Calculated properties

Calculations on La2Ni4AuSi3 (lanthanum nickel gold silicide) in P-4m2 with r²SCAN yield a field gradient Vzz (La) of -4.49 ×10²¹ V/m², a field gradient's asymmetry (La) of 0.48, a quadrupole coupling size (La) of 22.4 MHz and a highest NQR line (La) of 4.68 MHz.